Simulation summary

Formula	Theory	Remark	Hopping rate per path along the step edge, at its foot, at 25 °C [s⁻¹]	Hopping rate per path along the step edge, at its foot, at 100 °C [s⁻¹]	Hopping rate per path along the step edge, at its foot, at 250 °C [s⁻¹]	Hopping rate per path along the step edge, at its foot, at 400 °C [s⁻¹]
single gold adatom at the B-type step edge, with its triangular microfacet, on iridium (111)	transition-state theory on r2SCAN+rVV10	this method missed its lab check on barriers; the program warned about an electronic state	14000	570000	3.9e+07	4.1e+08
isolated Al adatom at the A-type step (square microfacet) of Zr(0001)	transition-state theory on r2SCAN+rVV10 with PBEsol's prefactor	this method missed its lab check on barriers; the slab's magnetism may be an artefact	45000	1.8e+06	1.3e+08	1.3e+09
isolated Pt adatom at the A-type step (square microfacet) of Pd(111)	transition-state theory on PBEsol	the same calculation in r2SCAN+rVV10 missed its lab check on barriers; the adatom is metastable, as it's lower once it enters or rearranges the surface	7.8	1600	730000	2.1e+07
a single Pd adatom at a close-packed step of Rh(100)	transition-state theory on r2SCAN+rVV10 with PBEsol's prefactor	this method missed its lab check on barriers; the program warned about an electronic state; the slab's magnetism may be an artefact	4800	300000	3.3e+07	4.5e+08
single platinum adatom at the B-type step edge, with its triangular microfacet, on hafnium (0001)	transition-state theory on PBEsol	the same calculation in r2SCAN+rVV10 missed its lab check on barriers	6.9e+08	3.1e+09	1.7e+10	4.5e+10
In/W(110), single adatom at a close-packed step	transition-state theory on RPBE with r2SCAN+rVV10's prefactor	the same calculation in r2SCAN+rVV10 missed its lab check on barriers	6.6e+08	3.3e+09	2e+10	5.6e+10
Zr/V(110), single adatom at a close-packed step	transition-state theory on r2SCAN+rVV10 with PBEsol's prefactor	this method missed its lab check on barriers; the search for paths was incomplete; the program warned about an electronic state	640000	1.3e+07	4.1e+08	2.7e+09
isolated Pd adatom at the A-type step (square microfacet) of Pt(111)	transition-state theory on PBEsol	the same calculation in r2SCAN+rVV10 missed its lab check on barriers	8.1	1900	920000	2.9e+07
single silver adatom at the B-type step edge, with its triangular microfacet, on magnesium (0001)	transition-state theory on RPBE with r2SCAN+rVV10's prefactor	the same calculation in r2SCAN+rVV10 missed its lab check on barriers; the adatom is metastable, as it's lower once it enters or rearranges the surface	2.1e+08	1.2e+09	9.4e+09	2.9e+10
single manganese adatom at the B-type step edge, with its triangular microfacet, on rhenium (0001)	transition-state theory on PBEsol with r2SCAN+rVV10's prefactor	the same calculation in r2SCAN+rVV10 missed its lab check on barriers	1.2e+09	5e+09	2.5e+10	6e+10
single gold adatom at the B-type step edge, with its triangular microfacet, on silver (111)	transition-state theory on RPBE with r2SCAN+rVV10's prefactor	the same calculation in r2SCAN+rVV10 missed its lab check on barriers	6.6e+06	7.7e+07	1.3e+09	6.1e+09
isolated Sb adatom at the A-type step (square microfacet) of Ru(0001)	transition-state theory on RPBE with PBEsol's prefactor	the same calculation in r2SCAN+rVV10 missed its lab check on barriers	1800	130000	1.7e+07	2.6e+08